1. Ag₃Zn in R3̄m: PET-OMat-S (machine-learned potential) bulk modulus B0 87 GPa
2. zincblende gallium bismuthide: DFT (LDA) bulk modulus B0 46 GPa